HSE06+BSE gives inverse spinel magnesium gallium oxide (space group Imma, no. 74) a refractive index at 589 nm with excitons of 1.936. Experimentally, MgGa2O4 (spinel, Fd-3m) has a refractive index of 2 (single crystal, at 300 nm, ellipsometry).